Calculated properties

LAK on r²SCAN geometries gives an O atom (neighbours Ga at 1.86 Å (which has 4 O), Zn at 1.95 Å (4 O), Zn at 2.06 Å (4 O), Ga at 2.20 Å (4 O); 2.41 Å from the defect) at interstitial H (charge -1; as H on metal; nearest metals Ga at 1.6 Å, Zn at 2.3 Å, Zn at 2.5 Å, In at 3.1 Å and Ga at 3.1 Å) in amorphous InGaZnO4 generated with a cooling rate of 270 K/ps (remark: such values missed their lab check; a learned potential made the glass; usually not the lowest form at this charge) a nuclear quadrupole coupling constant C_Q of ¹⁷O of -3.70 MHz and a quadrupole asymmetry parameter η of 0.50.